formula; space group; case; functional; remark; result
SrAuZn3; I4mm, #107; neutral Sr-site vacancy, supercell of 25 atoms; hybrid DFT (HSE06); -; DOS near EF (about ±0.4 eV) 0.407 states/eV per atom
Ba2SeH2; P-3m1, #164; (10-11)-oriented surface, 13.9 Å thick film; DFT (r2SCAN); -; valence band maximum below the vacuum level 3.0 eV
Bi2Sb2STe5; Cm, #8; neutral Sb-site vacancy (site 2 of 2), supercell of 30 atoms; HSE06+D3(BJ); -; "calculated width of the largest electronic gap close to EF 0.737 eV; calculated electronic gap between occupied and empty levels 0.000 eV"
ordered Cd0.5Zn0.5O; Cmc21, #36; (010)-oriented surface, 19.0 Å thick film; BEEF-vdW; doubtful: the gap is so narrow that the bands may be crossed or inverted; calculated band gap 0.0 eV
MgHfAs2; R3m, #160; Bi replacing As (site 1 of 2), 1 out of 32; PET-OMAD-S (machine-learned potential); -; ΔE_sub 1.6 eV
Mg2CdZn2Se5; I-4m2, #119; -; hybrid DFT (HSE06); -; calculated minimum vertical band gap 2.413 eV
Au3Sb2; Ibam, #72; (010)-oriented surface, 17.0 Å thick film; hybrid DFT (HSE06); -; DOS near EF (about ±0.2 eV) 0.389 states/eV per atom
MgIr2O6; P42/mnm, #136; (001)-oriented surface, 4.6 Å thick film; DFT (r2SCAN); -; surface energy σ 3.2 J/m^2
InAlS3; C2/m; sheet, 2 layers; HSE06+D3; -; calculated minimum vertical band gap 2.836 eV
Fe4AlSi3; P4/mmm; Sn substituting for Al, 1 in 4; optB88-vdW; doubtful: it includes the strain energy of another functional's geometry; ΔE_sub 2.9 eV
Hg4Zn2Se3Te3; Cm; -; DFT (r2SCAN); -; V/N 30 Å3/atom
CoCu2Al4; R-3m, #166; neutral Co-site vacancy, 28-atom supercell, elemental reference states; DFT (r2SCAN); doubtful; formation energy E_f 1.5 eV
HfNiGe2; P4/nmm, #129; -; DFT (r2SCAN); -; softest optical mode frequency at q = 0 (negative if unstable) 88.35 cm-1
ordered Pt3Si0.75Ge0.25; P-42m, #111; -; DFT (r2SCAN); -; E_form -0.4 eV per atom
PbIn2O4; Fd-3m; -; DFT-PBEsol; -; E_form -1.5 eV per atom
ScSbSe; P4/nmm, #129; (110)-oriented surface, 8.0 Å thick film; hybrid DFT (HSE06); -; DOS near EF (about ±0.2 eV) 0.348 states/eV per atom